We ran DFT (r2SCAN) on CaAu4Zn2 (space group I4/mmm) and found that its magnitude of the Au quadrupole coupling constant is 211 MHz and its highest pure quadrupole resonance frequency of gold is 106 MHz. We ran GW (G0W0 from r2SCAN) on MgAgAs-type LuNiSb and found that its calculated lowest direct bandgap is 1.41 eV, its calculated SOC-corrected band gap is 0.46 eV and its calculated spin-orbit-corrected direct band-gap energy is 1.34 eV. We ran r2SCAN shifted to the HSE06 gap on Li5Ce5Si4N12 (space group P-4b2) and found that its long-wavelength refractive index is 2.27, its high-frequency dielectric constant is 5.16, its n at 589 nm is 2.43, its zero-frequency electronic birefringence Δn(0) is 0.039, its double refraction for 589 nm light is 0.068 and its threshold energy for direct absorption of 1 per micrometer is 2.38 eV. We ran r2SCAN + SOC on Ba1 Ca2 Sb2 (space group P-3m1) (remark: The undoped crystal's own electrons and holes change the coefficient by 10 μV/K or more up to 10¹⁸ per cm³ at 900 K, and the second set's often at heavier doping and lower temperature too. Those values hang on the gap, and on giving electrons and holes the same relaxation time. r2SCAN usually makes a gap too narrow. HSE06 gives these bands a gap of 1.62 eV) and found that its relaxation-time-normalized electrical conductivity of the undoped crystal parallel to the a axis at 600 K is 1e-05 ×10¹⁸ per Ω m s and its intrinsic c-axis conductivity per unit relaxation time (σ_c/τ) at T = 600 K is 8e-06 ×10¹⁸ per Ω m s. When Cs2 Se3 U1 (space group C2/m) is calculated with r2SCAN+rVV10 shifted to the HSE06 gap, the calculated absorption onset relative to the band gap is 0.01 eV. We ran r2SCAN with HSE06 band edges on Pm on Cu's site in Cu3VTe3S (space group R3m) (in the growth that favours it most) (remark: further charges may be stable) and found that its formation energy at the VBM for charge state 0 is 2.82 eV. We ran DFT (r2SCAN) on the 193Ir Mössbauer spectrum of Y2NiIr (space group Amm2) and found that its Ir quadrupole splitting is 2.41 mm/s, its electric field gradient (EFG) V_zz at iridium nuclei is 15.0 ×10²¹ V/m² and its asymmetry parameter η of the Ir EFG tensor is 0.52. When Cu1 Mn1 O1 Se1 (space group P4/nmm) is calculated with r2SCAN + SOC, the magnetocrystalline anisotropy constant is 0.13 MJ/m³ and the MAE is 0.029 meV per magnetic atom. We ran DFT (r2SCAN) on Bi1 F7 K3 (space group Cm) and found that its electron band mass is 27.00 m0. We ran DFT (r2SCAN) on Co1 Ru2 Sc3 Sn3 (space group P-62m) and found that its spin-wave stiffness is 170 meV Å² and its exchange stiffness A is 0.43 pJ/m. When Sb on Sn's site in Sn(SeO3)2 (space group P21/c) (in the growth that favours it most) is calculated with r2SCAN with HSE06 band edges, the formation energy at the VBM for charge state 0 is 0.98 eV. We ran DFT (r2SCAN) on Ir1 Mg1 O6 Sr2 (space group I4/m) and found that its magnetic moment is 0.00 μ_B/atom.